Computed values

[WOCl(OH)2(H2O)2] (solvent: water), octahedral, S = 1/2 / B3LYP-D4/C-PCM with 12 explicit outer waters / ⟨d(W–Cl)⟩: 2.468 angstrom / mean bond length ⟨W–O_oxo⟩: 1.720 angstrom / mean W–O(hydroxo) distance: 1.957 angstrom / average tungsten–water bond length: 2.260 angstrom / H-bond count with outer waters (solute as donor): 5 / number of H-bonds accepted from outer-shell waters: 3
[WCl6]− in water, octahedral, S = 1/2 / B3LYP-D4/C-PCM with 12 explicit outer waters / ⟨d(W–Cl)⟩: 2.361 angstrom / H-bond count with outer waters (solute as donor): 0.00 / number of H-bonds accepted from outer-shell waters: 2